We ran r2SCAN meta-GGA on hexagonal Ti₃RhPdIn₃ intermetallic (P6̄, hexagonal) and found that its mean Bader basin volume (Ti) is 11.2 Å³, its mean Bader basin volume (Rh) is 21.4 Å³, its mean Bader basin volume (Pd) is 21.6 Å³ and its mean Bader basin volume (In) is 22.2 Å³.
We ran r2SCAN meta-GGA on orthorhombic TaMnNi intermetallic (Imma, orthorhombic) and found that its mean Bader basin volume (Ta) is 15.4 Å³, its mean Bader basin volume (Mn) is 11.9 Å³ and its mean Bader basin volume (Ni) is 13.0 Å³.